Simulation summary

HgZnSTe (space group R3m) by DFT-LDA (remark: doubtful: it includes the strain energy of another functional's geometry) -> formation energy -0.29 eV per atom
GePbCSn (space group P3m1) by MACE-MPA-0 (machine-learned potential) -> formation energy 0.63 eV per atom
SnSi5C3Ge3 (space group Pm) by DFT (PBEsol) -> formation energy 0.28 eV per atom
WTeCrMoSe₁₂ (space group P4) by DFT (PBE) (remark: doubtful: it includes the strain energy of another functional's geometry) -> formation energy -0.06 eV per atom
SrPbAl₄Te₈ (space group P422) by PET-MAD-S 1.6 (machine-learned potential) -> formation energy -0.79 eV per atom
Sr2ZrTiO6 (space group P4mm) by DFT (PBEsol) -> formation energy -3.30 eV per atom
BaCuGaP₂ (space group I4̄m2) by PET-OMat-S (machine-learned potential) -> formation energy -0.58 eV per atom
AlBN2 (space group P3m1) by DFT (PBEsol) (remark: doubtful: it includes the strain energy of another functional's geometry) -> formation energy -0.49 eV per atom
TaPtS4 (space group P2/m) by rev-vdW-DF2 -> formation energy -0.80 eV per atom
Ba₂FeNbO₆ (space group P4/mmm), P4/mmm symmetry prior to optimization by DFT-LDA (remark: not the ground state; doubtful: it includes the strain energy of another functional's geometry) -> formation energy -2.97 eV per atom
HgGaSSe (space group P6̄m2) by r2SCAN+D3(BJ) -> formation energy -0.31 eV per atom
Hf₂ZrC₃ (space group I4/mmm) by DFT (PBEsol) -> formation energy -0.99 eV per atom